DFT results

When an interstitial hydrogen atom in monoclinic Bi2MgO4 (space group C2/m) is calculated with r²SCAN with HSE06 band edges, the (+1/-1) thermodynamic transition level above the valence band edge is 2.79 eV and the (+1/-1) thermodynamic transition level below the conduction band edge is 0.43 eV.
We ran r²SCAN with HSE06 band edges on scandium on the calcium site in double perovskite Ca2ScSbO6 (remark: further charges may be stable) and found that its (+1/-1) thermodynamic transition level above the valence band edge is 4.76 eV and its (+1/-1) thermodynamic transition level below the conduction band edge is 1.03 eV.
We ran HSE06 on O on Cl's site in Ca(OH)Cl (space group P63mc) (remark: further charges may be stable) and found that its acceptor ionization energy (0/-1) is 2.45 eV and its (0/-1) thermodynamic transition level below the conduction band edge is 4.45 eV.
We ran r²SCAN with HSE06 band edges on strontium on the gallium site in tetragonal Sr3Ga2O6 (space group I4/mmm) and found that its acceptor ionization energy (0/-1) is 0.94 eV and its (0/-1) thermodynamic transition level below the conduction band edge is 1.91 eV.